Calculated properties

α-cristobalite SiO2(101) surface with 4.9 single silanol groups per nm², band of the C-C stretch of CH2 bonded to C and N (2 modes per cell) at the reacting site after the step O-H* + SiMe3(NC4H8) → O-SiMe2(NC4H8)* + CH4, lateral cell size 1.6 nm²
functional: r²SCAN+rVV10
remark: not checked against measurements; the product may have lower forms
surface-normal component of the infrared intensity per cell: 11 km/mol